Computed values

α-Al2O3 (space group R-3c, rhombohedral), lanthanum–gallium complex (LaAl–GaAl), charge +1, spin 1/2, about C1 symmetry, nucleus: Al with 6 O at 1.83 to 1.95 Å, 1.92 Å from the atom with the most spin
functional: r²SCAN on HSE06 geometries
quadrupole coupling eQVzz/h of ²⁷Al: 2.66 MHz
net spin on the atom (in its Voronoi cell): 0.001 electrons

wurtzite AlN (space group P63mc), S on N's site next to a vacancy of Al, charge 0, spin 1, about Cs symmetry, nucleus: Al with 4 N at 1.88 to 1.89 Å, 1.88 Å from the atom with the most spin, mean of 2 alike
functional: DD-PBE0 on HSE06 geometries
quadrupole coupling eQVzz/h of ²⁷Al: 3.02 MHz
net spin on the atom (in its Voronoi cell): -0.001 electrons